Computed values

| Crystal | Case | Functional | Remark | Thermodynamically stable charge state with E_F at the valence band maximum of amorphous InGaZn4O7 [e] | Defect charge state with the Fermi level at the conduction band edge of amorphous InGaZn4O7 [e] |
|---|---|---|---|---|---|
| V_Zn–2H near the a-Al2O3/a-InGaZn4O7 interface | within non-crystalline InGaZn4O7, 2.4 Å from interface no. 1 | HISS | one site in one model; shallow levels aren't counted | 1 | 0.00 |
| nitrogen on the oxygen site with added hydrogen near the interface of a-HfO2 on a-InGaZn4O7 | within non-crystalline InGaZn4O7, 2.7 Å from interface no. 1 | HISS | one site in one model; shallow levels aren't counted; the passivant doesn't stay bonded at the defect; includes a wider rearrangement of the stack | 4 | 0.00 |